Crystal, Symmetry, System, Theory, Result, measured
Sn4Fe3Ru, "R3, No. 146", -, DFT (PBE), density of states within about 0.2 eV of the Fermi level 1.010 states/eV per atom; spin polarisation near the Fermi level -63.63 %; largest spin moment on one atom 1.864 μB, -
Co2Si, P63/mmc, at 3 GPa, DFT-LDA, density of states within about 0.2 eV of the Fermi level 0.982 states/eV per atom, -
Cu2PbNP, P4/mmm, -, WC, density of states within about 0.2 eV of the Fermi level 0.577 states/eV per atom, -
Ti2ZrMoSi4, Pm, -1% uniaxial strain along [001], WC, density of states within about 0.2 eV of the Fermi level 0.580 states/eV per atom, -
InAlPBi, P3m1, on the lattice of InAlPSb, DFT (PBE), density of states within about 0.2 eV of the Fermi level 0.246 states/eV per atom; mean Fermi velocity 3.362 10⁵ m/s, -
MoTaN2, "Imm2, No. 44", -, SCAN, density of states within about 0.2 eV of the Fermi level 0.334 states/eV per atom; mean Fermi velocity 5.128 10⁵ m/s, -
ZrCaAsBr, "Pmmm, No. 47", -, DFT (PBEsol), density of states within about 0.2 eV of the Fermi level 0.708 states/eV per atom; mean Fermi velocity 5.066 10⁵ m/s, -
iron, "Fm-3m, No. 225", -, DFT (PBEsol), density of states within about 0.2 eV of the Fermi level 1.615 states/eV per atom; mean Fermi velocity 3.802 10⁵ m/s; spin polarisation near the Fermi level -8.30 %; shear modulus (Hill average) 193.4 GPa; Young's modulus (Hill average) 479.2 GPa, "Fe (Im-3m): Young's modulus 206 GPa (293 K); Fe (α, bcc, Im-3m): shear modulus 84 GPa"